In experiments on CdS (phase not stated), the ionisation energy is 6.7 eV (single crystal, (110) face, 1x1 surface).
Q: What does DFT (PBEsol) give for cubic cadmium sulfide(110) (space group F-43m, cubic) (t_film = 10.4 Å)?
A: The ionisation energy is 5.95 eV.

Task: estimate the PBE+D3(BJ) result for substitutional arsenic on the selenium site in ordered Cd0.5Hg0.5S0.5Se0.5 (space group R3m, rhombohedral) (25% As doping).
Answer: calculated ε(lowest unoccupied) − ε(highest occupied) 0.000 eV

Q: What does DFT (PBEsol) give for ScZnAlO4 (space group R3m, rhombohedral)?
A: The hole eff. mass (directional harmonic avg.) is 1.056 m_e, the VRH shear modulus G is 32.13 GPa, the VRH Young's modulus is 90.60 GPa, the c11 is 234.0 GPa and the c12 is 205.9 GPa.

Task: estimate the SCAN result for substitutional bismuth on the palladium site in K2PdCl4 (potassium tetrachloropalladate(II)) (space group P4/mmm, tetragonal) (1 out of 4) (remark: doubtful: it includes the strain energy of another functional's geometry).
Answer: ΔE_sub 0.35 eV

Task: estimate the r2SCAN+D3(BJ) result for P substituting for S (next to 3 Nb) in TaNbSeSTe2 (space group P3m1) (1 in 6).
Answer: cell parameter a 3.544 Å, lattice parameter c 26.62 Å, avg. dopant–NN distance (3 neighbors) 2.442 Å and volume change per atom 0.409 %

Q: What does DFT (PBE) give for Ba2F2BrI (space group P4mm, tetragonal)?
A: The calculated energy gap is 4.29 eV.

Task: estimate the DFT (LDA) result for a sheet of alpha-SnO (space group P4/nmm) (3 layers).
Answer: cleavage energy Ecl 0.49 J/m2

Q: What does DFT (r2SCAN) give for a neutral Bi-on-Ba antisite (site 2 of 2) in Ba2BiSbO4Cl2 (space group Amm2) (30-atom cell, from the pure elements)?
A: The E_f is 6.28 eV.

In experiments on GaInO3 (β-Ga2O3 type, C2/m), the band gap is 3.3 eV (approximate).
Q: What does DFT (PBE) give for GaInO3 (space group R-3, rhombohedral)?
A: The calculated energy gap is 1.45 eV.

Q: What does DFT (PBEsol) give for TaNbW2As8 (space group Cm)?
A: The formation energy is -0.34 eV/atom.

Task: estimate the DFT (PBE) result for Pb4SnS4Se(100) (space group I4mm, tetragonal) (t_film = 4.3 Å).
Answer: calculated direct gap Eg,dir 1.705 eV

When GeTe (R3m) is measured, the electron affinity is 4.2 eV (2e+20 carriers per cm³, from Al-Al2O3-GeTe junction, tunnelling).
Q: What does BLYP give for rhombohedral germanium telluride(11-20) (t_film = 8.3 Å)?
A: The CBM depth below vacuum is 3.73 eV.

Task: estimate the DFT (PBE) result for Sc4Al3Cu (space group Im-3m) (remark: doubtful: the cell and its end members may not have kept one structure).
Answer: ΔE_mix vs. Pm-3m ScCu and Pm-3m ScAl 13.05 meV/atom

Task: estimate the PET-OMAD-S (machine-learned potential) result for InGa5As2P4 (space group P1, triclinic).
Answer: mean atomic volume 21.8 Å3/atom

Q: What does r2SCAN+rVV10 give for substitutional zinc on the indium site in InTe (indium monotelluride) (space group P63/mmc, hexagonal) (1 out of 16) (remark: doubtful: the moment doesn't fit the electron count, so bands are partly filled on this k-mesh)?
A: The M_tot per cell is 0.555 Bohr magnetons and the highest spin moment of any atom is 0.025 Bohr magnetons.

Task: estimate the DFT (PBE) result for the (11-20) surface of BaSi2 (space group P6/mmm) (8.2 Å film).
Answer: DOS within ~0.2 eV of EF 0.383 states/eV per atom

Q: What does mBJ give for substitutional zinc on the lithium site in LiCaP (space group P31m, trigonal) (1 out of 9)?
A: The calculated largest eigenvalue gap in the neighborhood of the Fermi level is 1.835 eV and the calculated ε(lowest unoccupied) − ε(highest occupied) is 0.000 eV.

Task: estimate the r2SCAN+rVV10 result for In3Ga3Se5Te (space group Cm, monoclinic) (remark: doubtful: it includes the strain energy of another functional's geometry).
Answer: formation energy -0.60 eV/atom

Q: What does DFT (PBEsol) give for substitutional phosphorus on the carbon site (site 1 of 2) in epsilon-Fe2N-type ditungsten carbide (1 out of 9) (remark: doubtful: it includes the strain energy of another functional's geometry)?
A: The ΔE_sub is 2.78 eV.

Q: What does DFT (LDA) give for Ta4C3P (space group Pm-3m, cubic)?
A: The density is 13.74 g/cm3, the mean nearest-neighbour distance is 2.286 Å, the cell parameter a is 4.572 Å, the average nearest-neighbor distance around C (CN = 6) is 2.286 Å and the average nearest-neighbor distance around P (CN = 6) is 2.286 Å.

Task: estimate the DFT (r2SCAN) result for L12 Fe3Ga(111) (t_film = 4.2 Å).
Answer: work function φ 4.77 eV

Q: What does DFT (LDA) give for Hf2CN(010) (space group Pmmn, orthorhombic) (t_film = 9.1 Å) (remark: doubtful: it includes the strain energy of another functional's geometry)?
A: The surface energy per unit area is 2.06 J/m2.

Task: estimate the AM05 result for the neutral lithium vacancy in ordered Na0.5Li0.5Cl0.5Br0.5 (space group R3m, rhombohedral) (28-site supercell) (remark: doubtful: the moment doesn't fit the electron count, so bands are partly filled on this k-mesh).
Answer: M_tot per cell 0.828 Bohr magnetons and highest spin moment of any atom 0.112 Bohr magnetons

Task: estimate the RPBE result for a neutral hafnium-on-zirconium antisite defect in ordered Hf0.5Zr0.5H2 (space group C2/m, monoclinic) (24-atom host supercell, chemical potentials taken from the elemental phases) (remark: doubtful: it includes the strain energy of another functional's geometry).
Answer: E_f 0.29 eV

Task: estimate the DFT (PBEsol) result for a neutral Te vacancy in SnCdTe2 (space group R-3m) (28-atom cell) (remark: doubtful).
Answer: DOS within ~0.4 eV of EF 0.281 states/eV per atom

Task: estimate the r2SCAN+rVV10 result for a 2D sheet of W2MoS3Se3 (space group Cm, monoclinic) (layer number N = 1) (remark: doubtful: it includes the strain energy of another functional's geometry).
Answer: formation energy -0.76 eV/atom

Q: What does HSEsol give for a sheet of GeCr2SiSe6 (space group R3) (2 layers) (remark: doubtful)?
A: The ionisation energy is 6.27 eV.

Task: estimate the PET-OMAD-S (machine-learned potential) result for Cu6Br5Cl (space group P31m, trigonal).
Answer: formation energy -0.32 eV/atom

Q: What does DFT (PBE) give for substitutional lead on the sodium site in K2NaCl3 (space group P-3m1, trigonal) (1 out of 4)?
A: The ΔE_sub is 3.29 eV.

Task: estimate the DFT (LDA) result for In2GaSb3(100) (space group I-4m2, tetragonal) (t_film = 9.2 Å).
Answer: CBM depth below vacuum 4.34 eV

Task: estimate the DFT (PBEsol) result for substitutional cobalt on the ruthenium site in half-Heusler TaRuSb (1 out of 8).
Answer: cell parameter a 6.098 Å, avg. dopant–NN distance (8 neighbors) 2.595 Å and volume change per atom -1.244 %

Q: What does DFT (LDA) give for substitutional tellurium on the sulfur site (site 4 of 4) in a sheet of Mo3S4Se2 (1 out of 12) (remark: doubtful)?
A: The CBM depth below vacuum is 4.21 eV.